Calculated properties

Crystal & Case & Method & Remark & Shortest bond from adsorbate Co to surface Si [Å] & Shortest bond from adsorbate Co to surface Co [Å] & Shortest bond from adsorbate N to surface Co [Å] & Shortest bond from adsorbate N to surface Si [Å] & Longest Co-N bond length within the adsorbate [Å] & Longest C-N bond length within the adsorbate [Å] \\
\hline
Co(Me-amd)2 adsorbed on Co/Si-terminated CoSi(100) precovered with 3.8 I per nm² & 1.56 nm² cell, Me-amd: N,N'-dimethylacetamidinate & rev-vdW-DF2 & the search may have missed a lower arrangement of the layer & 2.21 & 2.51 & 1.95 & 1.85 & 2.21 & 1.48 \\